Simulation summary

[PET-OMat-S (machine-learned potential)] TaSiC2 in P3m1, P3m1 ordering, 12% unlike pairs: cell volume per atom = 12.4 A^3/atom
[DFT-PBEsol] MnCo4Ni3 in P-4m2: cell volume per atom = 10.6 A^3/atom
[DFT-r2SCAN] HfWN2 in P-6m2, +2.4% biaxial strain in the (0001) plane: cell volume per atom = 11.1 A^3/atom
[DFT-r2SCAN] TiTa5Ir6 in P2/m, under an applied pressure of 12 GPa: cell volume per atom = 15.2 A^3/atom